Simulation summary

## trigonal LiIrS2 (space group P-3m1)
PET-OMat-S (machine-learned potential) results
energy of formation: -0.76 eV per atom

## trigonal ZnHfN2 (space group P3m1), +1.5% [0001] uniaxial strain
r2SCAN results
energy relative to the unstrained cell: 2.968 meV/atom
uniaxial stress, positive in tension: 5.314 GPa

## monoclinic Y2ZrC3 (space group C2/m)
LDA results
calculated band gap: 0.00 eV

## rhombohedral BSiPN4 (space group R3), ε_biax = +3% in the (10-10) plane
PBEsol+D3 results
energy relative to the unstrained cell: 28.57 meV/atom
mean in-plane stress, positive in tension: 12.38 GPa

## cubic SiN2 (space group Pa-3), +0.5% [110] uniaxial strain
PBEsol results
static permittivity: 11.2

## HfV2S6 (space group P-31m)
HSE06+D3(BJ) results
remark: doubtful: the run may have ended in a false, metastable or unconverged electronic or spin state
elastic constant C11: 85.21 GPa
elastic constant C12: 93.39 GPa
elastic constant C13: 10.95 GPa
elastic constant C33: 52.88 GPa
elastic constant C44: -99.62 GPa

## rhombohedral ordered Cd0.75Zn0.25S0.75Te0.25 (space group R3m)
Stillinger-Weber (force field) results
volume: 25.6 Å³ per atom

## ScTiP (space group P4/nmm)
PBEsol results
density of states within about 0.4 eV of the Fermi level: 0.802 states/eV per atom

## tetragonal Al3BP4 (space group P-4m2)
MACE-MPA-0 (machine-learned potential) results
volume: 18.4 Å³ per atom

## monoclinic ordered Cs0.5Rb0.5KAuP (space group Pm)
PBEsol results
longitudinal speed of sound in a polycrystal: 2.552 km/s
transverse speed of sound in a polycrystal: 1.316 km/s
elastic Debye temperature: 141.8 K

## tetragonal Ca3AgIn2 (space group P4/mmm)
GAM results
volume: 29.3 Å³ per atom

## cubic VPt2Al (space group Fm-3m)
SevenNet-0 (machine-learned potential) results
energy of formation: -0.64 eV per atom

## rhombohedral Mo2AlC (space group R-3m)
HSE06 results
energy of formation: -0.10 eV per atom

## La3FeBi (space group R3m), -1% biaxial strain in the (0001) plane
PBEsol results
volume: 27.6 Å³ per atom

## hexagonal V (space group P6/mmm)
PBEsol+SOC results
density of states within about 0.2 eV of the Fermi level: 1.219 states/eV per atom
mean Fermi velocity: 3.445 10⁵ m/s

## orthorhombic Fe2Pd4CuPt (space group Cmmm)
PBEsol results
bulk modulus: 204 GPa

## cubic Ba2TaMnO6 (space group Fm-3m)
r2SCAN results
remark: not the ground state
density of states within about 0.2 eV of the Fermi level: 0.171 states/eV per atom
spin polarisation near the Fermi level: 100 %
largest spin moment on one atom: 3.628 μB

## triclinic Mg4Cd2TeSe5 (space group P1), +1% [001] uniaxial strain
PBEsol results
lattice constant a: 7.427 Å
lattice constant b: 7.396 Å
lattice constant c: 7.504 Å
density: 4.187 g/cm³
mean distance to the nearest neighbour: 2.597 Å
shortest distance from Mg to its first shell of neighbours: 2.560 Å

## MgCd2F6 (space group P-31m)
rMS-RPBEl results
energy of formation: -2.39 eV per atom

## trigonal Si2CGe (space group P3m1)
GFN1-xTB (tight binding) results
density of states within about 0.2 eV of the Fermi level: 0.059 states/eV per atom

## cubic Mo3As (space group Pm-3n), fixed Nb3As cell
WC results
remark: doubtful
density of states within about 0.2 eV of the Fermi level: 0.836 states/eV per atom

## monoclinic Ag3HfF7 (space group Cm)
PBEsol results
shear modulus (Hill average): 9.88 GPa
Young's modulus (Hill average): 27.37 GPa
Poisson's ratio (Hill average): 0.385
longitudinal speed of sound in a polycrystal: 2.828 km/s
transverse speed of sound in a polycrystal: 1.223 km/s

## Ba2Ca4Se5S (space group C2)
r2SCAN results
calculated band gap: 2.44 eV

## rhombohedral Ti2InN (space group R3m), fixed Hf2InN cell
MACE-MPA-0 (machine-learned potential) results
lowest optical phonon at the zone centre (negative if imaginary): 56.09 cm⁻¹